Computed values

We ran HSE on a neutral tin vacancy in ordered Sn0.2Si0.8 [I-4m2] (30-atom supercell, Sn-rich conditions) (remark: doubtful: it includes the strain energy of another functional's geometry) and found that its formation energy is 2.91 eV.

When neutral phosphorus on the arsenic site in Fr2AsP2 [Fmmm] (30-atom simulation cell, with respect to the elemental phases) is calculated with PET-MAD-S 1.6 (machine-learned potential), the formation energy is -0.28 eV.

We ran r²SCAN on a neutral phosphorus vacancy in ordered ScP0.5As0.5 [P6_3/mmc] (32-atom simulation cell, with respect to the elemental phases) and found that its formation energy is 3.76 eV.

When neutral molybdenum on the chromium site in Mo2CrMn3 [R-3m] (24-atom simulation cell, with respect to the elemental phases) is calculated with r²SCAN, the formation energy is 0.48 eV.

We ran r²SCAN+rVV10 on a neutral selenium vacancy (site 2 of 2) in Pt3SSe2Te3 [Cm] (27-atom simulation cell, with respect to the elemental phases) and found that its formation energy is 1.84 eV.

When a neutral hydrogen interstitial in Sr2Ir3CuGa4 [P-4m2] (30-atom simulation cell, with respect to the elemental phases) is calculated with GGA-PBEsol, the formation energy is -0.03 eV.

When a neutral strontium vacancy in SrY3Zn4 [P4/mmm] (32-atom simulation cell, with respect to the elemental phases) is calculated with r²SCAN+rVV10, the formation energy is 1.94 eV.

We ran LDA on neutral zinc on the sodium site in ordered K1.5Na0.5ZnSn [Pm] (32-atom simulation cell, with respect to the elemental phases) (remark: doubtful: it includes the strain energy of another functional's geometry) and found that its formation energy is 1.11 eV.